{"compound": "amorphous InGaZnO4", "system": "In atom (bonded to 6 O; 3.83 Å from the defect) at an O vacancy holding one H (charge +1; as H on metal; the missing O was bonded to 1 In, 1 Ga and 2 Zn; nearest metals Ga at 2.0 Å, Zn at 2.2 Å, Zn at 2.4 Å, In at 3.0 Å and Ga at 3.1 Å)", "method": "LAK on r2SCAN geometries", "remark": "such values missed their lab check, which had only other elements; a learned potential made the glass", "quadrupole coupling C_Q of ¹¹⁵In [MHz]": 160}